Simulation summary

Co3Fe4 (No. 139), Fe_Co⁰ center (site 2 of 2), supercell of 35 atoms by DFT (PBEsol) -> avg. 1NN radial relaxation around the defect (+ outward, − inward) 0.000 Å, displacement d_max of the most displaced host atom 0.004 Å
La2PAs (R-3m), (11-20) surface, 4.3 Å film by vdW-DF-C09 -> electron affinity 2.48 eV
RbKMg₂Bi₂ (P4mm), neutral K-on-Rb antisite, 24-atom supercell, elemental reference states by HSE06 hybrid DFT (remark: doubtful: it includes the strain energy of another functional's geometry) -> energy of formation -0.04 eV
Au2InPd (No. 119), V_Au⁰ center (site 2 of 2), 32-atom cell, chemical potentials of the pure elements by r²SCAN+SOC (remark: doubtful: it includes the strain energy of another functional's geometry) -> energy of formation 0.39 eV
AgAu2Zn4 (No. 166), (10-11)-oriented surface, d_slab = 7.4 Å by HSEsol (remark: doubtful: it includes the strain energy of another functional's geometry) -> E_surf 1.14 J/m2
NbWS2Te2 (Cm), sheet, 1 layer by r²SCAN+D3(BJ) -> calculated electronic band gap 0.00 eV
Ca3UO6 (tricalcium uranate) (No. 148), H_i⁰ center, supercell of 40 atoms by r2SCAN meta-GGA -> total spin moment per cell 1.001 Bohr magnetons, max. atomic spin moment m_s 0.735 Bohr magnetons
Ga4PSb3 (R3m), Si substituting for Sb (site 2 of 3), 1 in 12 by r2SCAN meta-GGA -> unit cell dimension a 4.184 Å, lattice parameter c 41.31 Å, mean distance between the dopant and its 4 nearest neighbours 2.401 Å, relative change in volume per atom -2.017 %
Hf2N4Ti3 (No. 164), P_N center (site 2 of 2), sublattice concentration 1/16 by HSE12 -> density of states N(E) averaged over approximately E_F ± 0.4 eV 0.245 states/eV per atom
La2W2O9 (P-1), Ba substituting for La (site 2 of 2), 1 in 4 by r²SCANh -> calculated widest gap in the density of states around E_F 2.475 eV, calculated gap between the highest occupied and lowest unoccupied levels 2.026 eV, total spin moment per cell 1 Bohr magnetons, max. atomic spin moment m_s 0.571 Bohr magnetons
Cr4V3 (No. 160), Ta_V center (site 1 of 3), sublattice concentration 1/12 by HSE12s (remark: doubtful: it relaxed to a cell whose proportions differ from the given one's by over 8%) -> density of states N(E) averaged over approximately E_F ± 0.4 eV 0.519 states/eV per atom
GeSiSrZn2 (No. 107) by r2SCAN meta-GGA -> density of states N(E) averaged over approximately E_F ± 0.2 eV 0.167 states/eV per atom
AlCaCu2 (No. 160) by DFT (PBEsol) -> elastic stiffness c13 19.47 GPa, elastic stiffness c33 86.07 GPa, elastic stiffness c44 8.79 GPa, Voigt-Reuss-Hill Poisson ratio ν_VRH 0.325
Fe2PdPt5V (No. 42) by r2SCAN meta-GGA (remark: doubtful) -> mean separation ⟨d⟩ between platinum and its 12 closest neighbors 2.759 Å
AlC2TaTi2 (No. 164), P_C center (next to 3 Ta and 3 Ti), sublattice concentration 1/16 by HSE06 hybrid DFT -> density of states N(E) averaged over approximately E_F ± 0.4 eV 0.266 states/eV per atom
CuRb2S4V (No. 70), (010)-oriented surface, d_slab = 13.2 Å by DFT (PBEsol) -> ionization potential (IP) 4.32 eV
CeO6Ti2 (No. 162) by DD-RSH-CAM -> calculated widest gap in the density of states around E_F 5.096 eV, calculated gap between the highest occupied and lowest unoccupied levels 5.096 eV [measured: CeO6Ti2 (C2/m): band gap 2.7 eV]
CrIr5 (No. 65), Mn_Cr center, sublattice concentration 1/6 by r2SCAN meta-GGA -> density of states N(E) averaged over approximately E_F ± 0.4 eV 0.778 states/eV per atom, spin polarization P close to the Fermi level 20.18 %, total spin moment per cell 7.944 Bohr magnetons, max. atomic spin moment m_s 3.307 Bohr magnetons
AuPt3Zn4 (No. 123) by DFT (PBEsol) -> density of states N(E) averaged over approximately E_F ± 0.4 eV 0.246 states/eV per atom
TiAl3-type Pd3Ta, Ag_Ta center, sublattice concentration 1/9 by HSE06 hybrid DFT (remark: doubtful: it includes the strain energy of another functional's geometry) -> substitution energy E_sub 1.90 eV
Ba10Br2O13Sr5 (No. 12), near configuration by PET-OMat-S (machine-learned potential) -> E(pair) − E(isolated defects) 0.407 eV
HfRhSn (No. 190), Sn_Rh⁰ center (10-fold site), 36-atom cell, chemical potentials of the pure elements by r2SCAN meta-GGA -> energy of formation 2.89 eV
Ag3NbNi6Ti5 (No. 8), dopants on mutually distant sites by OFR2 -> density of states N(E) averaged over approximately E_F ± 0.4 eV 0.816 states/eV per atom
CoF6Os (No. 148), (11-20)-oriented surface, d_slab = 13.0 Å by r2SCAN meta-GGA -> magnetization M 0.72 μB per atom
MgPdSr (No. 62) by DFT (PBEsol) -> mean atomic volume 24.1 A^3/atom
Ti3MoRh (Cmcm), (001) surface, 4.4 Å film by r2SCAN meta-GGA -> average distance from each atom to its closest neighbor 2.471 Å, geometric slab thickness excluding atomic radii 2.056 Å, shortest interatomic distance d_min 2.428 Å
Sr3Pt4Ga7 (P-1), Fe substituting for Pt (5-fold site), 1 in 8 by r2SCAN meta-GGA (remark: doubtful) -> substitution energy E_sub 2.76 eV
HfS2Se2V (No. 6) by r²SCAN+D3(BJ) -> density of states N(E) averaged over approximately E_F ± 0.2 eV 0.301 states/eV per atom, spin polarization P close to the Fermi level 69.65 %, max. atomic spin moment m_s 1.337 Bohr magnetons
CaTlSCl (R3m), sheet, 2 layers by HSE06 hybrid DFT (remark: doubtful) -> electron affinity 6.12 eV
Ag2SiTe3 (Imm2), (010) surface, 19.4 Å film by HSEsol+SOC -> electron affinity 4.81 eV
MoNiRu2, (100) surface slab, ~8 Å thick ({11-20} of the parent hexagonal lattice), outermost Ni replaced by Co by DFT (PBEsol) -> vacuum work function 4.43 eV
AsC2Hf4Te (No. 187) by OFR2 -> density of states N(E) averaged over approximately E_F ± 0.4 eV 0.315 states/eV per atom